Cd<sub>2</sub>MgSTe<sub>2</sub> (Cm, #8)
functional: DFT-HSE06
energy of formation: -0.82 eV per atom